Calculated properties

crystal	system	theory	remark	interatomic F-Zr distance in the activated complex (bond made by the reaction) [Å]	interatomic C-O distance in the activated complex (bond made by the reaction) [Å]	C-F separation at the saddle point (bond broken in the reaction) [Å]	lower bound on the imaginary frequency of the first-order saddle point [cm-1]
clean m-ZrO2(-111)	ligand transfer O* + COF2 → O-COF* + F*, which hands F to a top Zr atom (originally bonded to 6 O), 1.33 nm² surface cell	r2SCAN+rVV10	the saddle covers only a later part of the step	3.47	1.34	1.54	104